## tetragonal YSi3 in I4/mmm
r2SCAN results
D(E) averaged from about 0.4 eV below to about 0.4 eV above EF: 0.349 states/eV per atom

## IrAl3 in P63/mmc, Pb substituting for Al (3-fold site), 4.17% Pb
HSE06 results
D(E) averaged from about 0.4 eV below to about 0.4 eV above EF: 0.127 states/eV per atom

## rhombohedral Hf2CSb in R-3m, N replacing C (NC), substituted fraction x = 1/7
HSE06 results
D(E) averaged from about 0.4 eV below to about 0.4 eV above EF: 0.407 states/eV per atom

## orthorhombic ReMo3S6Se2 in Pmm2
GFN1-xTB (tight binding) results
remark: doubtful: it relaxed to a cell whose proportions differ from the given one's by over 8%
D(E) averaged from about 0.4 eV below to about 0.4 eV above EF: 0.251 states/eV per atom